First-principles data

HfRh2IrB [P4/mmm] by r²SCAN => reflectance at a wavelength of 450 nm 54 %, reflectance at a wavelength of 550 nm 42 %, reflectance at a wavelength of 633 nm 42 %, reflectance at a wavelength of 650 nm 42 %